First-principles data

With r²SCAN+rVV10, we obtain for barium hydride iodide (BaHI) in P4/nmm, #129 a computed Eg of 3.05 eV.
Calculations on CaSnTe2 in P4/mmm with HSE yield a computed Eg of 0.50 eV.
With r²SCAN, we obtain for LiCa3C4 (lithium calcium carbide) in Immm, #71 a computed Eg of 0.00 eV.
Calculations on K2CdF4 (potassium cadmium fluoride) in I4/mmm, #139 with r²SCAN yield a computed Eg of 4.58 eV.